DFT results

formula  case  theory  remark  shortest bond length Al-O [Å]  longest bond length Al-O [Å]  bond length Al-C (to the adsorbate) [Å]
a-Al<sub>2</sub>O<sub>3</sub> with OH coverage of 7.2 nm⁻²  surface Al atom (bonded to 4 O, and to C of the adsorbate; 1.5 Å below the adsorbate-free surface's top heavy atom) beside reacted AlMe3 (split into C2H6Al (on O) and CH3 (on Al)), coverage 0.90 per nm²  r²SCAN+rVV10  one small patch, and a learned potential made the glass; the surface is metastable, as it has a lower form; other products may be lower  1.90  1.98  1.97